Computed values

DSH predicts that normal spinel MgAl<sub>2</sub>O<sub>4</sub> (+0.75% uniaxial deformation along [111]) (remark: doubtful: the k-mesh, or the interpolation on it, may be too coarse) has a strong-absorption edge at α = 10 × 10⁴ cm⁻¹ of 9.119 eV.

revM11 gives SiSe<sub>2</sub> (space group P2<sub>1</sub>/c) a computed minimum vertical band gap of 8.261 eV.

r2SCAN gives Ti<sub>3</sub>Co<sub>5</sub>Al<sub>4</sub> (space group Pmm2) a magnetic moment per atom of 0.2 Bohr magnetons per atom.

rVV10 predicts that CuOF (space group Pna2<sub>1</sub>) has a magnetic moment per atom of 0.1 Bohr magnetons per atom.

r2SCAN+D3(BJ) predicts that Cu<sub>2</sub>TiCl<sub>6</sub> (space group R3) has a formation energy per atom of -1.3 eV atom⁻¹.

vdW-DF2 gives Zr<sub>6</sub>ZnSb<sub>2</sub> (space group P-62m) (under 1 GPa pressure) a computed band gap of 0.0 eV.

PET-OMat-S+D3(BJ) (machine-learned potential) predicts that Ga8Te5Se3 (space group Pm) (Pm order with 53% unlike pairs) has a formation energy per atom of -0.4 eV atom⁻¹.

r2SCAN gives CaIn<sub>2</sub>SrCl<sub>6</sub> (space group R3) a computed band gap of 4.1 eV.

mTASK gives Zn<sub>2</sub>OCl<sub>2</sub> (space group Fddd) (+1.5% uniaxial deformation along [001]) a m<sub>e</sub>* of 0.38 mₑ.

SOGGA gives Ni3B (space group I-42m) (on the lattice of Fe3B) a N(E) within ~0.4 eV of E<sub>F</sub> of 0.860 states/eV per atom.

PBEsol predicts that Pb<sub>4</sub>Sn<sub>4</sub>S<sub>2</sub>Te<sub>5</sub>Se (space group P2/m) (remark: doubtful: the gap is so narrow that the bands may be crossed or inverted) has a computed minimum vertical band gap of 0.067 eV.

PBEsol predicts that Pb2PdO3 (space group Immm) has a mean atomic volume of 15 Å^3/atom.